Calculated properties

HSE06 hybrid DFT predicts that Ge dangling bond back-bonded to two Ge and one O near the SiO2/Ge(001) interface (0.6 Å into the Ge from interface 1, total charge 0, reaction: Ge• + HCl → Ge-Cl + H) (remark: one path at one site in one model; a route with other bond changes is lower; the released atom ends up bonded, not free; an end point may not be fully relaxed; may include a change elsewhere in the stack; more than one step, with one saddle converged; not checked against measurements) has a transition-state energy relative to the isolated neutral dangling bond and gas-phase HCl of 2.04 eV.